DFT results

At the DFT-PBEsol level, orthorhombic MgZn3Se3Te (#38) (+1.5% biaxial strain in the (001) plane) (remark: doubtful) shows a static dielectric constant of 10.1.